First-principles data

MgO(100) (clean surface), surface Mg atom (bonded to 5 O, and to F of the adsorbate; 0.1 Å above the adsorbate-free surface's top heavy atom; one of 4 alike) beside intact adsorbed MoF6, θ = 0.71 nm⁻² by HSE06 ΔSCF on r2SCAN+rVV10 geometries (remark: its lab check passed, but had no case like this; a bond of the surface opens) => core-level Mg 2p3/2 binding-energy shift (relative to the substrate's own line) 0.84 eV